DFT results

AlSiTe in R-3m, No. 166
functional: r2SCAN+rVV10
remark: doubtful: two programs disagree under rev-vdW-DF2
electron effective mass: 0.67 m₀

Sn5SiN8 in Pm
functional: MVS
electron effective mass: 0.21 m₀

Ag₂NaIrH₆ in Fm-3m, No. 225
functional: r2SCAN+D3(BJ)
electron effective mass: 0.62 m₀

Cd₂Zn₃SSe₄ in R3m, No. 160
functional: GGA-PBEsol
electron effective mass: 0.08 m₀

Be₃HgZn₂Te₆ in P3m1, No. 156
functional: AK13
remark: doubtful
electron effective mass: 0.63 m₀

Zn2AlPN4 in I-4
functional: HSE
electron effective mass: 0.37 m₀

SnCO₂Cl in C2/m, No. 12
functional: r2SCAN+rVV10
remark: doubtful
electron effective mass: 4.08 m₀

Fr₂CsCuF₆ in Fm-3m, No. 225
functional: HSE
remark: doubtful
electron effective mass: 2.15 m₀

SrPb5Te6 in C2/m
functional: HSE
electron effective mass: 0.17 m₀

Al₅Sb₃Se₃ in Pmm2, No. 25
functional: r²SCAN
electron effective mass: 0.25 m₀

K₂HgSnSSe₃ in Cm, No. 8
functional: r²SCAN
electron effective mass: 0.22 m₀

B5N2P2As in R3m
functional: r²SCAN
electron effective mass: 0.44 m₀